| compound | space group | method | result |
|---|---|---|---|
| Ti2MnCoRh2Ga2 | P-4m2 | r²SCAN+SOC | orbital moments (spins along c, Mn) 0.018 μB; orbital moments (spins along a, Mn) 0.016 μB |
| tetragonal Ti$_{2}$VAu | P4/mmm | r²SCAN+SOC | orbital moments (spins along c, Ti) 0.012 μB |
| tetragonal TiMn$_{3}$Pt$_{12}$ | P4/mmm | r²SCAN+SOC | orbital moments (spins along c, Ti) 0.002 μB; orbital moments (spins along a, Ti) 0.004 μB |
| tetragonal Mn$_{2}$RhSi | I-4m2 | r²SCAN+SOC | orbital moments (spins along [1 0 0.39], Rh) 0.006 μB |
| CrIr2Pt | P4/mmm | r²SCAN+SOC | orbital moments (spins along c, Ir) 0.085 μB; orbital moments (spins along a, Ir) 0.095 μB; orbital moments (spins along a, Pt) 0.037 μB |
| tetragonal LaMoMnSi$_{2}$ | I-4m2 | r²SCAN+SOC | orbital moments (spins along c, La) -0.020 μB; orbital moments (spins along c, Mn) 0.022 μB; orbital moments (spins along a, La) -0.018 μB; orbital moments (spins along a, Mo) -0.008 μB; orbital moments (spins along a, Mn) 0.016 μB |
| monoclinic Fe$_{4}$RhIr | C2/m | r²SCAN+SOC | orbital moments (spins along [301], Rh) 0.067 μB; orbital moments (spins along [301], Ir) 0.107 μB; orbital moments (spins along [0.07 0 1], Rh) 0.071 μB; orbital moments (spins along [0.07 0 1], Ir) 0.123 μB |
| FeCo7 | R-3m | r²SCAN+SOC | orbital moments (spins along c, Fe) 0.050 μB; orbital moments (spins along a, Fe) 0.050 μB |
| trigonal HfMnSb$_{2}$ | P-3m1 | r²SCAN+SOC | orbital moments (spins along c, Hf) -0.033 μB; orbital moments (spins along c, Mn) 0.019 μB; orbital moments (spins along c, Sb) 0.009 μB; orbital moments (spins along a, Hf) -0.022 μB; orbital moments (spins along a, Mn) 0.046 μB; orbital moments (spins along a, Sb) 0.012 μB |
| orthorhombic VCoNiPt | Pmmm | r²SCAN+SOC | orbital moments (spins along c, Ni) -0.003 μB; orbital moments (spins along b, Co) 0.031 μB |
| Hf3VTe8 | R-3m | r²SCAN+SOC | orbital moments (spins along [1 −1 0.20], V) -0.025 μB; orbital moments (spins along [110], V) -0.011 μB |
| orthorhombic NiRh$_{4}$Pt$_{5}$ | Pmmm | r²SCAN+SOC | orbital moments (spins along b, Ni) 0.042 μB; orbital moments (spins along c, Ni) 0.027 μB |